Sc-substituted wurtzite GaN (8.33% cation-site substitution), ε = 0% (biaxial), (0001) film, Ga44Sc4N48 SQS supercell, collective wurtzite-to-wurtzite inversion via the layered-hexagonal geometry
functional: HSE06 on r2SCAN+rVV10 geometries
calculated energy gap (at the transition state): 3.27 eV

YNi4B [P6/mmm], r2SCAN structure
functional: HSE06
average Fermi velocity: 6.11 ×10⁵ m/s